- InAl4Sb5 (space group I-4m2, #119): HISS+SOC calculated smallest direct gap 1.596 eV, hole mass (harmonic mean over directions) 0.200 m_e
- La2AuGa7 (space group P-4m2, #115): SOGGA density of states within about 0.4 eV of the Fermi level 0.312 states/eV per atom
- AsSe2, Va_As^0 in a sheet, supercell of 30 atoms: HISS (remark: doubtful: the k-mesh, or the interpolation on it, may be too coarse) ionization potential 5.69 eV
- W2Co3Pt4 (space group C2/m, #12): hybrid DFT (HSE06) density of states within about 0.2 eV of the Fermi level 0.309 states/eV per atom, spin polarisation near the Fermi level -32.39 %, largest spin moment on one atom 1.878 μB
- wurtzite-stannite Cu2ZnSiSe4, Sb_Zn, site fraction 1/4: DFT (PBEsol) substitution energy 2.47 eV
- GeSb2Te4 (space group R-3m, #166), Ge_Sb^0, supercell of 28 atoms: DFT (PBEsol) density of states within about 0.4 eV of the Fermi level 0.437 states/eV per atom
- TaMoS2Se2 (space group P3m1, #156): hybrid DFT (HSE06) density of states within about 0.4 eV of the Fermi level 0.291 states/eV per atom
- tetragonal Mo5Si3 (space group I4/mcm): r²SCAN+rVV10 density of states within about 0.4 eV of the Fermi level 0.602 states/eV per atom
- Ga2S3 (space group Cmc2_1, #36), nanosheet, 1L: r²SCAN+D3(BJ) hole mass (harmonic mean over directions) 0.614 m_e
- VMo4Ir5 (space group P4/mmm): DFT (r2SCAN) density of states within about 0.2 eV of the Fermi level 0.650 states/eV per atom
- Mg3N2 (space group Ia-3, #206), Ru_Mg, site fraction 1/24: PET-OMAD-S+D3(BJ) (machine-learned potential) substitution energy 4.78 eV
- Hf2Ti2SnS10 (space group C2/m, #12): HSE12s calculated band gap 1.30 eV